Simulation summary

[r²SCAN] zinc-blende GaP, O on the P site paired with Si on the Ga site, charge state 0, Cs symmetry: length of the Si–O bond at the defect center in a supercell of 64 lattice sites with single-k-point sampling = 1.622 Å, total magnetic moment (spin contribution) = 0 Bohr magnetons
[HISS] an Al vacancy near the interface of SiO2 on the polar faces of Al0.25Ga0.75N, 5.8 Å into the Al0.25Ga0.75N from interface 1, the metal face, (0001), of Al0.25Ga0.75N against SiO2, at a site bonded to 4 N, Fermi level at the VBM of Al0.25Ga0.75N, against fcc Al (remark: one site in one model; the defect moves or rebonds away from this site; not converged with the cell's size; a hybrid's energy for a metal is a doubtful reference; not checked against measurements): defect formation energy in charge state +2 = 7.22 eV
[rev-vdW-DF2] gaseous PbC9H25NOSi2, the monomer of Pb2(hmds)2(OiPr)2, from the P-1 structure with 1 formula unit per primitive unit cell: permanent dipole moment = 2.70 D, lowest harmonic vibrational wavenumber = 12 1/cm
[HSE06 (partly with r2SCAN force constants) + T-matrix] monoclinic ZrO2, Si on the Zr site, uncharged defect, silicon relaxed away from the ideal site (remark: not checked against measurements; the host's anharmonic force constants fit less well than usual): lowest resonant phonon-scattering frequency, sharp or broad, from the scattering phase shifts = 5.4 THz
[r2SCAN+rVV10] α-cristobalite SiO2(101) with a single-silanol density of 4.9 nm⁻², reaction O-AlMe(OiPr)* + NH2 → O-AlMe(OCMe2)* + NH3 (hydrogen abstraction by a radical; following O-H* + AlMe2(OiPr) → O-AlMe(OiPr)* + CH4; the grafted Al is bonded to one O and one OH of the surface), A_cell = 1.63 nm² (remark: not checked against measurements; depends by tenths of an eV on whether the radical is hydrogen-bonded; depends on whether the radical takes a hydrogen bond; other bonds change too; the saddle may be that of another motion): reverse activation energy relative to the adsorbed products = 1.10 eV, overall energy barrier including desorption (largest rise from any state to a subsequent one) = 1.15 eV
[optB88-vdW on rev-vdW-DF2 geometries] bare WC(0001), ending in W, ordered monolayer of the thiol C10H5F17S (R-SH → RS* + ½ H2, R = 1H,1H,2H,2H-perfluorodecyl), 3.42 molecules per nm², 1 per cell (remark: this kind of calculation missed its lab check; such changes were mostly too negative; noisy by about 0.05 eV): work function shift ΔΦ on coating = -0.67 eV
[r2SCAN+rVV10 + harmonic transition-state theory on rescaled rev-vdW-DF2 geometries and vibrations] outward migration of carbon at Mo(100), C areal density 1.3 nm⁻², from the energetically preferred site 2.15–4.3 Å below the surface to that in the top 2.15 Å (remark: the same calculation in rev-vdW-DF2 missed its lab check): log10 of the rate coefficient in 1/s at 200 °C = -3.2, log10 of the rate coefficient in 1/s at 300 °C = -0.4, log10 of the rate coefficient in 1/s at 400 °C = 1.7
[PBEsol on HSE06 geometries] β-Ga2O3 (C2/m), Mg on the Ga site paired with N on the O site, charge +3, spin 1/2, on the O site with 3 Ga at a mean 1.91 Å and the Ga site with 6 O at a mean 2.00 Å, about C1 symmetry, nucleus: Ga with 3 O at 1.78 to 1.81 Å and 1 N at 2.17 Å, 2.17 Å from the atom with the most spin (remark: the isotropic part lacks core polarization): ⁶⁹Ga isotropic hyperfine coupling = -16.8 MHz, ⁶⁹Ga anisotropic hyperfine parameter b (A∥ = a + 2b) = 3.91 MHz
[DD-PBE0 on HSE06 geometries] anatase TiO2 (I41/amd), Ni on the Ti site, charge +2, spin 1, about C2 symmetry, nucleus: Ni with 6 O at 1.84 to 1.86 Å, part of the defect, 1.84 Å from the atom with the most spin (remark: not checked against measurements; a lower, rearranged state exists): ⁶¹Ni quadrupole coupling constant = -16.3 MHz
[r2SCAN on r2SCAN+rVV10 geometries] Ru(0001) (clean surface), C atom (bonded to 3 H and Si) of intact adsorbed SiMeCl3, surface coverage 0.99 nm⁻² (remark: at best metastable, as a reacted form is lower): ground-state QTAIM charge of C = -0.87 e, final-state Bader charge of C, including the core-hole charge = -1.47 e, Bader electrons gained by the adsorbate upon core-hole creation (overestimates the charge transfer) = 0.44
[r2SCAN+rVV10] a shorted capacitor of polar (Pca21) Hf0.5Zr0.5O2 (001) between N-ended TiN(111) electrodes, 8 cation planes thick, ordered alloy, rock-salt TiN strained to fit the film, abrupt single-domain model, polarization counted from cubic fluorite, with 1/2 O added and 1/2 H added for each outermost cation at its top interface, polarized away from the top interface (remark: not checked against measurements; an electrode reconstructed; an electrode reconstructed in the reference capacitor; includes any change in the interface's reconstruction): reaction energy for hydroxylating the stoichiometric interface from O2 and H2 at 0 K, uncorrected = -4.04 eV per OH added
[r²SCAN] polar orthorhombic (Pca21) ZrO2 with Mg on 6.25% of the cation sites and Nb on 12.5% of the cation sites, stress-free, one quasi-random Zr26Nb4Mg2O64 cell, uniform polarization reversal through the tetragonal structure (remark: not checked against measurements): energy barrier for polarization reversal = 27.9 meV per formula unit, ΔE between final and initial polarization states, E_final − E_initial, with dopants kept on their original sites = -8.0 meV per formula unit, spontaneous polarization Ps (half the switched charge along c) = 49.0 μC cm⁻²